Calculated properties

## La,Ge-codoped polar orthorhombic (Pca2_1) ZrO2 with La on 12.5% and Ge on 6.25% of the cation sites and compensating vacancies on 3.12% of the O sites, fully relaxed, one Zr26La4Ge2O62 SQS, lowest unconstrained polarization switching pathway found for 32 f.u.
HSE06 on r²SCAN+rVV10 geometries results
remark: the polar phase is strongly distorted; a more distorted form of the stress-free polar phase is lower
calculated band gap Eg (at the transition state): 4.91 eV

## amorphous In-Ga-Zn oxide (In:Ga:Zn = 3:1:2), nearest metal to an H on metal at interstitial H (charge -1)
r²SCAN ΔSCF results
remark: not checked against measurements; a learned potential made the glass; some sites aren't minima in HSE06; some sites include a lasting rearrangement of the glass; most sites probably have a lower form
1-standard-deviation spread of the Ga 2p XPS chemical shift over the 4 sites at which that atom is gallium: 0.22 eV
1-standard-deviation spread of the Zn 2p XPS chemical shift over the 10 sites at which that atom is zinc: 0.25 eV

## gaseous Ph, name: phenyl radical
ωB97M-V//ωB97X-D3(BJ) results
adiabatic IP: 8.08 eV
adiabatic EA: 1.12 eV

## amorphous HfO2 with 6.7 OH per nm², reaction O-H* + HfI4 → O-HfI3* + HI at a full inhibitor layer of aniline (bound by aniline + OH* → C6H6N* + H2O; 4.2 per nm²), 1.19 nm² cell
HSE06-D3(BJ)//r²SCAN+rVV10 results
remark: not checked against measurements; a higher saddle may lie on the way; one patch of a glass that a learned potential made
ΔE‡ relative to the separated reactants: 1.48 eV
activation barrier from the adsorbed state: 2.32 eV
ETS(inhibited) − ETS(uninhibited), each at its best site: 4.09 eV

## single interstitial Cu atom in a-AlN, charge state +1, EF at midgap, averaged over the lowest-energy site of each cell
PBEsol on r²SCAN geometries results
remark: not checked against measurements; a learned potential made the glass
formation energy in the Cu-rich limit (bulk Cu reference): 0.78 eV
solution energy relative to an isolated Cu atom: -3.29 eV

## rocksalt ZrN (space group Fm-3m), J ⟂ [1-10] within the (110) surface plane, single crystal, Fuchs-Sondheimer-type diffuse surfaces with p = 0
r²SCAN + a Boltzmann size-effect model results
remark: not checked against measurements; its bulk resistivity comes from a calculation that missed its lab check; the phonons aren't converged
resistivity of a 5 nm wide square wire at 295 K: 24.5 uOhm cm
resistivity of a 10 nm wide square wire at 295 K: 19.3 uOhm cm
resistivity of a 20 nm wide square wire at 295 K: 16.6 uOhm cm

## beta-Si3N4 (space group P63/m), interstitial Ir, net spin 2 μB at charge +1 and 1 μB at charge 0
HISS results
remark: such barriers missed their lab check, and real ones can be far lower
Eb (Marcus), hole capture, q = 0: 1.08 eV

## neutral Ga atom interacting with a neutral Hg atom in vacuum, lowest state identified, atoms colliding head-on, vs. initial relative kinetic energy
scalar-relativistic r²SCAN results
remark: not checked against measurements
r_min(E = 1 eV): 2.098 Å
r_min(E = 3 eV): 1.919 Å
r_min(E = 10 eV): 1.673 Å
r_min(E = 30 eV): 1.429 Å
r_min(E = 100 eV): 1.159 Å
r_min(E = 300 eV): 0.918 Å

## Ta(HCl)(NH2) adsorbed on N-terminated ε-TaN(10-11)
rev-vdW-DF2 results
remark: some starts fell apart, so it may be short-lived
N–H bond distance in the adsorbate: 1.02 Å

## the reaction BHF* → BF* + H* on Pt(111)
r²SCAN+rVV10//rev-vdW-DF2 results
remark: not checked against measurements
ΔE of reaction with adsorbates at infinite separation: -1.62 eV

## Ta(NtBu)(NEt2)3 adsorbed on a free monolayer of MoS2, with one top S in 16 missing, coverage 0.72 × 10¹⁴ cm⁻², molecular state
r²SCAN+rVV10 results
remark: not checked against measurements; the gap nearly closes, so it's sensitive to the cell and method
binding energy to the surface (negative if bound): -1.09 eV

## Pb3Sr (space group Pm-3m), at the r2SCAN equilibrium geometry
LAK + Boltzmann transport with a constant mean free path results
remark: the same calculation in r2SCAN missed its lab check; the lattice has imaginary phonons at 295 K in one or more functionals
apparent charge-carrier density from the modulus of the mean Hall constant at 295 K: 0.199 ×10²² cm⁻³
ratio of Hall mobility to mean free path (in nm) at 295 K: 11.7 cm²/Vs

## α-cristobalite SiO2(101) surface with 4.9 single silanols/nm², etch step (*O)2SiF2 + CH2F2(g) → (*O)SiF3 + *OCH2F (CH2F2 breaking the Si-O back bond; once the site has reacted with 1 HF), simulation box with 1.63 nm² in-plane area
r²SCAN+rVV10 results
remark: charges from the smooth valence density
Bader charge on the reacting Si in the TS: 3.29 e
Bader charge on the reacting O in the TS: -1.55 e
Bader charge on the reacting C in the TS: 0.78 e
Bader charge on the reacting F in the TS: -0.80 e

## wurtzite GaN with Sr on 12.5% of the cation sites and Sn on 12.5% of the cation sites, stress-free, one quasi-random Ga36Sr6Sn6N48 cell
DFT (r2SCAN) results
remark: not checked against measurements; the gap is narrow, which makes responses unsure
clamped static relative permittivity perpendicular to the c axis: 11.54
κ33 (static, fixed strain): 12.56

## solution-phase equilibrium C2H2O4 + [Hf(OH)2(H2O)6]²⁺ ⇌ [Hf(C2O4)(H2O)6]²⁺ + 2 H2O (solvent: water), ligand, in any protonation state: oxalate
ωB97M-V/SMD//B3LYP-D4 with 12 explicit outer waters results
remark: not checked against measurements, and ωB97M-V/SMD's mean absolute error on binding constants is 1.8 log units
common logarithm of the reaction equilibrium constant at 25 °C: 12.9
ΔrG° at 25 °C: -73.9 kJ mol⁻¹

## product complex of the gas-phase protolysis NiCp2 + HCl → NiCpCl + CpH, spin multiplicity 3
ωB97X-D3(BJ) results
S_rel (298 K, 1 bar, separated reactants as zero): -106.5 J/(mol K)
sum of Hirshfeld atomic charges Σq over the fragment from reactant 1: 0.30 e
excess of spin-up over spin-down electrons on the first reactant's atoms: 1.89